Task: estimate the r²SCAN+rVV10 result for the band of the Hf-F stretch of F bonded to two Hf (mixed with the skeletal bend at Hf bonded to four F and three O; skeletal bend at Hf bonded to three F and four O; the lower in wavenumber of 2 such; 3 modes per cell) on fluorinated monoclinic HfO2(-111), with 18.3 F per nm² (computational cell 1.3 nm² in area) (remark: less sure, as it couples to atoms that were held).
Answer: contribution of the assigned motion to the band 32 %

Q: What does r²SCAN+rVV10 give for the band of the wag of CH2 bonded to two C (one mode per cell) at the reacting site after the step Ru(chd)(CO)3 → Ru(chd)(CO)2* + CO (chd = 1,3-cyclohexadiene) on hydroxylated α-Al2O3(0001) (15.3 bridging OH/nm²) (computational cell 1.4 nm² in area) (remark: the product may have lower forms)?
A: The contribution of the assigned motion to the band is 76 %.